According to harmonic transition-state theory on RPBE//rev-vdW-DF2, the decomposition of adsorbed Ru(CO)5 to adsorbed Ru(CO)4 and CO over the ruthenium (0001) surface with 7.5 preadsorbed CO per square nanometer (simulation cell of 1.59 nm² in the surface plane) (remark: the saddle has no imaginary mode on a rigid slab; may be too fast, as any rise to the separated fragments isn't counted) has a log10 of the reactive sticking coefficient at 300 °C, neglecting site blocking by the layer of -8.7. At the r2SCAN+rVV10//rev-vdW-DF2 level, atomic N adlayer on Al/Ru-terminated RuAl(110) (simulation cell of 1.01 nm² in the surface plane) (remark: not checked against measurements; the surface itself rearranges; at best metastable in rev-vdW-DF2; may be far too high, as forms that rebuild the surface were set aside; the slab's lower magnetic state isn't used) shows an average formation energy per adsorbed species at 13.8 per square nanometre, relative to N2 in the gas phase of -0.20 eV. At the transition-state theory on PBEsol with r2SCAN+rVV10's prefactor level, a single Ta adatom at a B step (with a triangular microfacet) of Mg(0001) (remark: the same calculation in r2SCAN+rVV10 missed its lab check on barriers; only a scale, as the barrier is under 3 kT) shows a k_terrace per path for hopping (T = 400 °C) of 1.2e+11 s⁻¹. According to HSE06 hybrid DFT, F on O's site next to Sr on Hf's site in monoclinic HfO2 (space group P21/c) (charge 0, spin 1/2, on the O site with 3 Hf at a mean 2.08 Å, about C1 symmetry, nucleus: Hf with 7 O at 2.02 to 2.43 Å, 2.03 Å from the atom with the most spin) (remark: this charge is never the stable one; the isotropic part lacks core polarization) has an A_iso(¹⁷⁷Hf) of -24.6 MHz and a ¹⁷⁷Hf anisotropic hyperfine parameter b (A∥ = a + 2b) of -0.93 MHz. According to HSE06 on r2SCAN geometries, an In atom (with a share of the trapped electrons; neighbours O at 2.14, 2.15 and 2.21 Å; nearest metal Zn at 2.75 Å; 3.14 Å from the defect) at interstitial H (charge -1; as a hydroxyl; nearest metals Zn at 2.5 Å, Zn at 2.7 Å, In at 2.8 Å, In at 2.8 Å and In at 3.0 Å) in amorphous In-Zn mixed oxide with a molar In-to-Zn ratio of 1:1 (remark: such values missed their lab check, which had only other elements; a learned potential made the glass; it may ionize in a larger cell; metals trap two of the electrons, and in HSE06 such forms are almost never as stable as charge +1) has a ¹¹⁵In NQCC (C_Q) of 324 MHz and an electric field gradient asymmetry parameter of 0.82. At the HSE06-D3(BJ)//r2SCAN+rVV10 with a ωB97M-V cluster correction level, the etch step (*O)2SiCl2 + HCl(g) + H2O(g) → (*O)SiCl3 + *OH + H2O(g) (HCl breaking the Si-O back bond, with H2O as the proton's relay; once the site has reacted with 1 HCl) on amorphous SiO2 with 4.1 OH per nm² (at the Si that starts bonded to O at 1.60, O at 1.61, Cl at 2.02 and Cl at 2.04 Å, whose 1.61 Å bond breaks, 1.45 nm² cell) (remark: r2SCAN+rVV10 missed its lab check on barriers; a proton is already shared or passed in the adsorbed state; one patch of a glass that a learned potential made; one site of one small amorphous model; the surface is metastable, as it has a lower form) shows an activation barrier relative to the adsorbed reactants of 0.98 eV and a ΔE_overall (maximum of later-state minus earlier-state energy, incl. desorption) of 1.01 eV. According to r2SCAN+rVV10, a shorted capacitor of polar (Pca21) ZrO2 (111) between Ru(0001) electrodes (6 cation planes thick, hcp Ru strained to fit the film, abrupt single-domain model, polarization counted from cubic fluorite, with 1 O added for each outermost cation at its top interface, at the top electrode) (remark: this method missed its lab check; includes any change in the interface's bonding) has an electron barrier change ΔΦ_n upon polarization switching (away from the electrode minus toward it) of 0.34 eV and a λ_eff of 0.050 Å. According to r2SCAN meta-GGA, the Os_{Nb} defect in NbB2 (space group P6/mmm) (remark: not checked against measurements; the ideal crystal is unstable in this method) has a defect formation energy of dissolved Os, chemical potentials fixed by bulk Os and bulk Nb of 3.59 eV. According to r2SCAN meta-GGA, interstitial O at the core of the 90° Shockley partial dislocation with Ga core atoms in GaAs (space group F-43m) (Burgers vector 1/6⟨112⟩, line along ⟨110⟩, glide plane (111), core structure: glide set, with the double-period reconstruction, one defect per 16.0 Å of line) (remark: this method missed its lab check in Si; includes the potential of a charged line, which depends on the cell) has a binding energy to the dislocation (positive = attractive) at a Fermi level 0.21 eV above the VBM of 2.03 eV and a binding energy to the dislocation (positive = attractive) at a Fermi level 0.82 eV above the VBM of 1.41 eV. At the DD-PBE0 on r2SCAN geometries level, an additional cobalt atom in the amorphous Ta3N5 matrix (net charge +1, Fermi energy at midgap, cell average over ground-state sites) (remark: not checked against measurements; a learned potential made the glass; the glass settled further in some cells) shows a solution energy relative to a free cobalt atom of -4.80 eV. According to PBEsol on HSE06 geometries, the Pt_{Al} defect in 2H-AlN (charge -1, spin 1, about Cs symmetry, nucleus: Al with 4 N at 1.82 to 1.90 Å, 3.04 Å from the atom with the most spin, mean of 2 alike) has a ²⁷Al quadrupolar coupling constant of -5.03 MHz and a Voronoi atomic spin population ρ of 0.015 electrons. According to r2SCAN+rVV10, a 2-atom Zn cluster on Si(100)-(2×1), with one H on each dimer atom (unreacted with the surface) (remark: this method missed its lab check) has an E_upright/heaped − E_flat of 0.13 eV. According to r2SCAN on r2SCAN+rVV10 geometries, a surface O atom (bonded to Ir, and to Ti of the adsorbate; 0.7 Å above the adsorbate-free surface's top heavy atom) beside intact adsorbed Ti(OMe)4 on Ir(111)-(2×2)-O (θ = 1/4, fcc sites) (areal coverage of 0.98 per square nanometer) (remark: a bond of the surface opens) has a ground-state q_Bader(O) of -0.93 e and a Q_Bader of O (final state, incl. core-hole charge) of -0.65 e. At the PBEsol ΔSCF on r2SCAN+rVV10 geometries level, an Al atom (bonded to 2 C and Cl, and to N of the surface) of intact adsorbed AlMe2Cl on TiN(111), with a full layer of NH in the places of the next N (coverage 1.08 per nm²) (remark: not checked against measurements; an idealized termination; a bond of the surface opens) shows an Al 2p3/2 CLS (reference: Al bonded to 2 C and Cl in AlMe2Cl gas, WF of the adsorbate-free surface added) of -4.93 eV. According to RPBE on rescaled r2SCAN geometries, H trapped at a vacancy of Si in Ti3SiC2 (space group P63/mmc) (H next to 3 Ti, including the vacancy's formation, H taken from H2 gas, removed Si referred to the pure element) (remark: not checked against measurements) has a heat of solution without zero-point correction of 1.36 eV and a solution energy with zero-point vibrational energy (ZPVE) evaluated at the r2SCAN level of 1.43 eV. At the DD-RSH-CAM level, the Cr_{Al} defect in YAG (Y3Al5O12) (space group Ia-3d) (site 16a, first coordination shell 6 × O, average site–O distance 1.92 Å) shows a r_min(Cr–O), charge state q = -1 of 2.04 Å and a displacement of Cr from the lattice site in charge state -1 of 0.00 Å. According to r2SCAN ΔSCF, the (Ca_{Zr} + Al_{Zr}) complex in monoclinic ZrO2 (charge -3, atom: Ca with 7 O at 2.22 to 2.49 Å, part of the defect) (remark: such values missed their lab check, which had only other elements) has a ΔE_B(Ca 2p) relative to Ca_Zr (q = -2) of 0.16 eV, an initial-state component of the Ca 2p XPS chemical shift, referenced to calcium substituting for zirconium in the -2 charge state of 0.17 eV and a final-state relaxation contribution to the Ca 2p BE shift (reference: Ca on the Zr sublattice at charge -2) of -0.01 eV. According to HISS, an O vacancy with added 2 H near the interface of SiO2 on Si(001) (model 3) (0.4 Å into the amorphous SiO2 from interface 1) (remark: one site in one model; shallow levels aren't counted) has a stable charge state throughout the Si band gap of 0.00 e. At the r2SCAN meta-GGA level, an O atom (bonded to 3 Ga; 2.61 Å from the defect) at an O vacancy with one H 2.5 Å away (charge -1; as H on metal; the missing O was bonded to 3 Ga; the metals nearest to the vacant site are Ga at 1.1 Å, Ga at 1.6 Å, Ga at 2.5 Å, Ga at 3.1 Å and Ga at 3.4 Å) in glassy Ga2O3 (remark: such values missed their lab check; a learned potential made the glass; metals trap two of the electrons) shows a ¹⁷O quadrupolar coupling constant C_Q of 5.53 MHz and an electric field gradient asymmetry parameter of 0.60. At the HSE06-D3(BJ)//r2SCAN+rVV10 level, the etch step (*Ge)(*GeH)2Ge• + CH3Cl(g) → (*Ge)(*GeH)2GeCl + CH3(g) (the dangling bond taking Cl from CH3Cl) on H-Ge(110) surface with each top Ge atom singly terminated (periodic slab with a lateral area of 1.36 nm²) (remark: this method missed its lab check on barriers; semilocal DFT tends to lower or remove radicals' barriers) shows an activation barrier relative to the adsorbed reactants of 0.56 eV, a transition-state energy minus the sum of the isolated reactant energies of 0.30 eV, an activation energy of the reverse reaction starting from the adsorbed products of 0.52 eV and a ΔE_overall (maximum of later-state minus earlier-state energy, incl. desorption) of 0.56 eV. At the LAK on r2SCAN geometries level, a Ga atom (bonded to 4 O; to 5 O without the defect; 2.31 Å from the defect) at an O vacancy with one H 2.2 Å away (charge -1; as H on metal; the missing O was bonded to 1 Ga and 3 Zn; the metals nearest to the vacant site are Zn at 1.5 Å, Zn at 1.9 Å, Zn at 2.1 Å, Ga at 2.3 Å and Ga at 3.4 Å) in amorphous Ga-Zn oxide (Ga:Zn = 1:1) (remark: such values missed their lab check; a learned potential made the glass; the structure isn't a minimum in HSE06; metals trap two of the electrons) shows a ⁷¹Ga quadrupole coupling constant (C_Q) of 29.9 MHz. According to PBEsol on HSE06 geometries, the (V_{O} + W_{Hf}) complex in HfZrO4 (space group Pc) (polar orthorhombic phase, Hf and Zr in alternate (001) planes, charge 0, spin 1, on the O site with 2 Hf and 2 Zr at a mean 2.19 Å, about C1 symmetry, nucleus: Hf with 7 O at 2.05 to 2.25 Å, 3.49 Å from the atom with the most spin) has a Voronoi atomic spin population ρ of 0.007 electrons. According to r2SCAN+rVV10//rev-vdW-DF2, the reaction Mo(CH2CHCH2)Cp(CO)2* → Mo(CH2CHCH2)(CO)2* + (Cp)* on Mo(110) precovered with 1.1 (Cp) per nm² (simulation cell of 1.75 nm² in the surface plane) (remark: the same calculation in rev-vdW-DF2 missed its lab check on clean surfaces' barriers; the saddle has no imaginary mode on a rigid slab; a lower path may have been missed; DFT didn't follow the whole path) has a transition-state energy referenced to the vapour-phase reactant of -3.65 eV. At the HSE06 hybrid DFT level, near-interface V_Ge in a SiO2/Si0.5Ge0.5(001) stack (Si0.5Ge0.5 strained to the Si lattice) (z = 6.4 Å into Si0.5Ge0.5, with z = 0 at interface 1, site surrounded by 2 Ge and 2 Si nearest neighbours) (remark: one site in one model; a nearby site is lower; a lower state of another sort isn't counted; this method missed its lab check) shows a (-1/-2) charge transition level above the VBM of amorphous SiO2 of 4.47 eV and an E_c − E(-1/-2), amorphous SiO2 of 3.00 eV. At the rev-vdW-DF2 level, an ordered monolayer of the carboxylic acid C13H26O2 (R-COOH → RCOO* + ½ H2, R = dodecyl) on Al(111) (clean surface) (coverage 4.84 molecules nm⁻², 1 per surface cell) (remark: this kind of calculation missed its lab check; such tilts were far too large) shows a tail-group tilt (from surface normal) of 35 deg. At the r2SCAN+rVV10 level, Hf0.5Zr0.5O2:(Al,Mo) in the polar Pca2₁ phase, on 12.5% and 6.25% of cation sites respectively (σ = 0, Hf13Zr13Al4Mo2O64 SQS (one configuration), homogeneous P reversal through Pbcm, O anions traversing the metal planes) shows an average relative displacement of anions and cations on polarization reversal of 0.841 Å and an effective charge of an anion over its travel of -2.03 e. According to G0W0@ωB97X-D3(BJ)//ωB97X-D3(BJ), gaseous SiF3(SH) (name: trifluoro(sulfanyl)silane) (remark: not checked against measurements) has an IE of occupied level 10, numbered from the top with degenerate levels merged of 20.4 eV, an IE of occupied level 11, numbered from the top with degenerate levels merged of 24.1 eV, an IE of occupied level 12, numbered from the top with degenerate levels merged of 38.1 eV and an IE of occupied level 13, numbered from the top with degenerate levels merged of 38.9 eV. At the r2SCAN meta-GGA level, an In atom (bonded to 4 O; 3.43 Å from the defect) at an O vacancy holding one H (charge -1; as H on metal; the missing O was bonded to 4 In; nearest metals In at 2.0 Å, In at 2.2 Å, In at 2.4 Å, In at 2.6 Å and Ga at 3.4 Å) in amorphous In-Ga mixed oxide with a molar In-to-Ga ratio of 2:1 (remark: not checked against measurements; a learned potential made the glass; it may ionize in a larger cell; metals trap two of the electrons, and in HSE06 such forms are almost never as stable as charge +1; includes a lasting rearrangement of the glass; without the cell's charged background, about 0.2 eV higher per unit of positive charge; with the core hole its sign may differ) shows an initial-state In 1s core-level binding energy shift relative to the In average in the defect-free film of 0.19 eV and a defect-induced initial-state shift in the In 1s binding energy of the same atom of 0.03 eV. According to LAK on r2SCAN geometries, an In atom (neighbours O at 2.02, 2.13, 2.14, 2.23 and 2.29 Å; nearest metal Zn at 3.00 Å; 4.92 Å from the defect) at an O vacancy with one H 2.4 Å away (charge 0; as H on metal; the missing O was bonded to 1 Ga and 2 Zn; the metals nearest to the vacant site are Zn at 1.6 Å, Ga at 1.8 Å, Ga at 2.7 Å, Zn at 2.9 Å and Zn at 3.4 Å) in amorphous In-Ga-Zn-O (In:Ga:Zn = 1:3:6) (remark: not checked against measurements; a learned potential made the glass; the isotropic part lacks core polarization; this form is never the stable one in HSE06) has a Fermi contact term for ¹¹⁵In of 55.2 MHz, a principal hyperfine parameter A_ii of ¹¹⁵In (smallest in magnitude) of 52.7 MHz, an intermediate-magnitude principal value of the ¹¹⁵In hyperfine tensor of 53.1 MHz and a largest-magnitude principal value of the ¹¹⁵In hyperfine tensor of 59.8 MHz. According to r2SCAN meta-GGA, O interstitial in amorphous In-Ga-Zn-O (In:Ga:Zn = 1:4:1) (site that relaxes to a peroxide ion in charge state 0, with one O bonded to Ga at 1.94 Å and In at 2.22 Å and the second O to two Ga at 1.93 and 2.27 Å, E_F = E_CBM, μ referenced to ½O2) (remark: a learned potential made the glass; not checked against measurements, and a related check on crystals missed; one site in one model) has an energy required to form the defect in charge state 0 of 1.00 eV and an energy required to form the defect in charge state -2 of -1.82 eV. At the HSE06 ΔSCF on r2SCAN+rVV10 geometries level, a C atom (in a molecule with no bond to the surface; bonded to 3 H and C; one of 3 alike) of intact adsorbed dicobalt hexacarbonyl tert-butylacetylene on β-Si3N4(0001) with 6.0 NH2 and 6.0 NH per nm² (coverage 0.67 per nm²) (remark: not checked against measurements) shows a core-level C 1s binding-energy shift (relative to C bonded to 3 H and C in gaseous CCTBA) of -0.91 eV. According to r2SCAN meta-GGA, the recoil ejection of O from the surface of bare Cu2O(111) (kick along the outward normal to the O atom, which has 4 O-Cu bonds to the surface and lies 1.14 Å below the highest atom, 1.24 nm² cell at 0 K) (remark: not checked against measurements) has an energy cost of removing a neutral oxygen atom with all atomic positions fixed of 6.71 eV.